Simulation summary

BiPdSc (F-43m), constrained to the LaPdBi lattice | HSE06 | calculated VBM–CBM gap 0.00 eV
CoAg2Cu (P4/mmm) | r²SCAN | calculated VBM–CBM gap 0.00 eV
ordered Sr0.5Ca0.5I2 (P2/m) | M05 | calculated VBM–CBM gap 5.62 eV
Ga2MgSiN4 (I-42m), under biaxial strain of -1.5% in the (001) plane | r²SCAN0 | calculated VBM–CBM gap 5.39 eV